optB88-vdW//rev-vdW-DF2 gives the reaction SiH2N(CH3)2* → SiHN(CH3)2* + H* on Mo(110) (remark: not checked against measurements) a reaction energy with each species adsorbed separately of -0.26 eV.

optB88-vdW//rev-vdW-DF2 gives the reaction Ru(EtCp)* → Ru* + (EtCp)* on Ru(10-11) (remark: this method puts whole depositions too far uphill) a reaction energy with each species adsorbed separately of 0.07 eV.